DFT results

compound	system	theory	remark	expansion normal to the domain wall [pm]
w-AlN with a 180° domain wall on (101̄0)	IDB* boundary on {10-10}, +5% equibiaxial strain ⊥ c	r2SCAN+rVV10	this method missed its lab check	4
w-SiC with a 180° domain wall on (314̄0)	IDB* wall with one kink per 3.5 unit cells, moving by kink propagation, +4% biaxial strain in the basal plane	r2SCAN+rVV10	this method missed its lab check	4
w-CdS with a 180° domain wall on (112̄0)	(11-20) armchair IDB, εxx = εyy = -3% with z ∥ c	r2SCAN+rVV10	this method missed its lab check	14
w-BeO with a 180° domain wall on (101̄0)	IDB* boundary on {10-10}, +4% equibiaxial strain ⊥ c	r2SCAN+rVV10	this method missed its lab check	3
w-MgS with a 180° domain wall on (101̄0)	zigzag IDB* between domains of opposite polarity	r2SCAN+rVV10	this method missed its lab check	7
the 180° domain wall on (10-10) in wurtzite GaN	the zigzag inversion boundary IDB*, at +4% biaxial strain across the polar axis	r2SCAN+rVV10	this method missed its lab check	5